r2SCAN run on low-density amorphous InGaZnO4 (5.24 g/cm³), In atom (neighbours O at 2.11, 2.12, 2.14, 2.17 and 2.18 Å; nearest metal Zn at 3.02 Å; 3.35 Å from the defect) at interstitial H (charge 0; as H on metal; nearest metals Zn at 1.7 Å, Zn at 2.3 Å, Zn at 2.9 Å, Ga at 3.1 Å and In at 3.4 Å) (remark: a learned potential made the glass; this method's Ga and In couplings were 30 to 70% too small in two measured radicals; the isotropic part lacks core polarization; this form is never the stable one in HSE06) finished: A_iso(¹¹⁵In) = -26.7 MHz, smallest-magnitude principal value of the ¹¹⁵In hyperfine tensor = -26.0 MHz, ¹¹⁵In hyperfine coupling tensor principal component (intermediate in magnitude) = -26.4 MHz, largest-magnitude eigenvalue of the In-115 hyperfine matrix = -27.6 MHz